DFT results

| formula | case | theory | remark | result |
|---|---|---|---|---|
| Ru(0001)-p(2×2)-O (θ = 1/4, hcp sites) | Si atom (in C3H9Si; bonded to 3 C, and to O of the surface) of the adsorbed product of the step SiMe3(NMe2) → SiMe3* + NMe2*, surface coverage 0.99 nm⁻² | r2SCAN ΔSCF on r2SCAN+rVV10 geometries | not checked against measurements; the product may have lower forms | core-level Si 2p3/2 binding-energy shift (relative to Si bonded to N and 3 C in gaseous SiMe3(NMe2), after adding the adsorbate-free surface's work function) 0.06 eV; initial-state part of the Si 2p3/2 shift (relative to Si bonded to N and 3 C in gaseous SiMe3(NMe2), after adding the adsorbate-free surface's work function) 1.71 eV; final-state (screening) part of the Si 2p3/2 shift (relative to Si bonded to N and 3 C in gaseous SiMe3(NMe2), after adding the adsorbate-free surface's work function) -1.65 eV |
| bare C54-TiSi2(001) | Si atom (bonded to 3 H, and to Si and Ti of the surface) of intact adsorbed Si2H6, coverage 0.64 per nm² | RPBE ΔSCF on r2SCAN+rVV10 geometries | not checked against measurements; the thin slab distorts; the surface is metastable, as it has a lower form; partly dissociated, with a bond stretched by over 18%; at best metastable, as a reacted form is lower | chemical shift of the silicon 2p3/2 binding energy relative to Si with 3 H and one Si as neighbours in Si₂H₆ vapour after adding the work function of the surface without adsorbate -2.96 eV |